Computed values

| Crystal | Space group | Case | Functional | Result |
|---|---|---|---|---|
| Sr2AlSbO6 | Fm-3m | - | GW (G0W0@PBE) | theoretical smallest direct gap 3.849 eV |
| GeWTe$_{3}$ | - | 2D slab, on the lattice of GeCrTe3 | DFT-PBE | electron affinity 4.3 eV |
| LaLuO$_{3}$ | #156 | +2% biaxial strain in the (0001) plane, other dimensions held | PET-OMat-S (machine-learned potential) | energy relative to the unstrained cell 12.05 meV/atom; mean in-plane stress, positive in tension 6.269 GPa |
| Cd$_{4}$Fe$_{6}$O$_{13}$ | #42 | - | DFT-r2SCAN | largest spin moment on one atom 3.970 μB |